## Sc4IrCu2Zn in #166, neutral Sc monovacancy (8-fold site), 32-atom cell
HSE06 results
D(E) averaged from about 0.4 eV below to about 0.4 eV above E_F: 0.527 states/eV per atom

## Cr5MnRh6 in #65
r2SCAN results
remark: not the ground state
D(E) averaged from about 0.4 eV below to about 0.4 eV above E_F: 1.072 states/eV per atom
spin polarisation near the Fermi level: 24.91 %
max. atomic spin moment m_s: 3.452 μB

## ZrNi2Si2 in #139, vanadium dopant on a Si site, 1 in 10
vdW-DF-C09 results
D(E) averaged from about 0.4 eV below to about 0.4 eV above E_F: 0.654 states/eV per atom

## CuAuO2 in #98, Ge dopant on an Au site, 1 in 8
LDA results
D(E) averaged from about 0.4 eV below to about 0.4 eV above E_F: 0.500 states/eV per atom

## VMnNi14 in P4/mmm, neutral Mn-on-Ni antisite (site 2 of 5), 32-atom cell
PBEsol results
D(E) averaged from about 0.4 eV below to about 0.4 eV above E_F: 1.380 states/eV per atom
spin polarisation near the Fermi level: -14.96 %
total spin moment per cell: 16.98 μB
max. atomic spin moment m_s: 3.208 μB

## InB3N3P in #38
TM results
remark: doubtful
D(E) averaged from about 0.4 eV below to about 0.4 eV above E_F: 0.193 states/eV per atom

## PtPd3Al3Ge in R3
r2SCAN+SOC results
D(E) averaged from about 0.4 eV below to about 0.4 eV above E_F: 0.252 states/eV per atom

## TaSi2 in #151, Mo dopant on a Si site, 1 in 18
LDA results
D(E) averaged from about 0.4 eV below to about 0.4 eV above E_F: 0.360 states/eV per atom

## TaW2Mo5 in #139, neutral Mo antisite on the W site, 32-atom cell
PBEsol results
D(E) averaged from about 0.4 eV below to about 0.4 eV above E_F: 0.498 states/eV per atom

## TaCoTe2 in #14
r2SCAN+rVV10 results
D(E) averaged from about 0.4 eV below to about 0.4 eV above E_F: 0.637 states/eV per atom

## Cu2GeS3 in #8, Ru dopant on a Ge site, 1 in 5
PBEsol results
remark: doubtful: it relaxed to a cell whose proportions differ from the given one's by over 8%
D(E) averaged from about 0.4 eV below to about 0.4 eV above E_F: 0.208 states/eV per atom

## Y6RuIn2 in #189
r2SCAN+SOC results
D(E) averaged from about 0.4 eV below to about 0.4 eV above E_F: 1.110 states/eV per atom

## TaMoIr3Co3 in Amm2
HSE06 results
remark: doubtful: the cells may be in different spin or electronic states, so their differences needn't come from the stated change
D(E) averaged from about 0.4 eV below to about 0.4 eV above E_F: 0.419 states/eV per atom

## Rh2PtIn in #139, Cd dopant on an In site, 1 in 8
r2SCAN-L results
D(E) averaged from about 0.4 eV below to about 0.4 eV above E_F: 1.109 states/eV per atom

## B6N3P2As in #156, neutral N monovacancy (site 2 of 3), 48-atom cell
HSE06 results
D(E) averaged from about 0.4 eV below to about 0.4 eV above E_F: 0.071 states/eV per atom

## Sr2Rh3Sn in #166, neutral Sn antisite on the Rh site, 24-atom cell
M06-SX results
D(E) averaged from about 0.4 eV below to about 0.4 eV above E_F: 0.301 states/eV per atom